With transition-state theory on r2SCAN+rVV10, we obtain for a single Ni adatom at an A step (with a square microfacet) of Au(111) (remark: this method missed its lab check on barriers; the prefactor is assumed, and may be tenfold off; only a scale, as the barrier is under 3 kT) a rate per path of descending the step by exchange (25 °C) of 1.4e+11 s⁻¹, a rate per path of descending the step by exchange (100 °C) of 2.3e+11 s⁻¹, a rate per path of descending the step by exchange (250 °C) of 4.1e+11 s⁻¹ and a rate per path of descending the step by exchange (400 °C) of 5.7e+11 s⁻¹.